DFT results

compound  space group  method  softest optical mode frequency at q = 0 (negative if unstable) [1/cm]
orthorhombic VNb  Pmm2  DFT (r2SCAN)  98.10